DFT results

r2SCAN+rVV10 gives the 6-cation-layer rutile (P42/mnm) TiO2(100) slab in vacuum (2×2 slab, 3 NH replacing as many O per surface per 54 Å² cell) (remark: not checked against measurements) a surface stress component parallel to the 5.90 Å lattice vector (positive = tensile) of 0.32 N/m, a diagonal component of the surface stress tensor perpendicular to the 5.90 Å lattice vector (tension taken as positive) of -1.62 N/m and an absolute off-diagonal component of the surface stress tensor, with one axis along the 5.90 Å cell edge of 0.01 N/m.